First-principles data

formula, system, theory, remark, transition-state energy referenced to the vapour-phase reactant [eV]
the reaction (CH3)2NNH2* → CH3N(CH2)NH2* + H* on Ru(0001) precovered with 1.9 (EtCp) per nm², 1.59 nm² cell, optB88-vdW//rev-vdW-DF2, the same calculation in rev-vdW-DF2 missed its lab check on clean surfaces' barriers; any barrier to entering the layer is left out, -0.42
the reaction CH3CH2OH* → CH2CH2OH* + H* on Mo(110) precovered with 5.3 Br per nm², 1.12 nm² cell, optB88-vdW//rev-vdW-DF2, the same calculation in rev-vdW-DF2 missed its lab check on clean surfaces' barriers; any barrier to entering the layer is left out, 0.24
"Br atom transfer from adsorbed SiBr2I2 to the Si-terminated (112) surface of tetragonal MoSi2, leaving SiBrI2*", -, rev-vdW-DF2, "this method missed its lab check; the barrier may be far too high, as the path may not begin at the reactant's lowest pose; the saddle is mainly another motion than the bond's breaking", -0.49
dissociation of adsorbed BHF2 into adsorbed BHF and F on Ir(111), -, RPBE//rev-vdW-DF2, "the path may rise further; only an estimate, as no saddle converged; a reactant or product has no intact minimum; further bonds break past the saddle", 0.11